{"formula": "tetragonal lanthanum aluminium oxide", "sg": "I4/mcm, tetragonal", "case": "plane: (0 0 1), along: 4 1 0", "xc": "DFT-r2SCAN", "theoretical shear strength [GPa]": 28.3, "critical shear strain γ_c at peak stress [%]": 25}
{"formula": "tetragonal nickel(II) aluminate", "sg": "I-42d, tetragonal", "case": "plane: (0 1 0), along: 1 0 0", "xc": "DFT-r2SCAN", "theoretical shear strength [GPa]": 32.0, "critical shear strain γ_c at peak stress [%]": 25}